{"compound": "Cs2SnCl4Br2", "space_group": "#139", "system": "(100) facet, thickness t = 15.0 Å", "method": "DFT-r2SCAN", "VBM depth below vacuum [eV]": 7.22}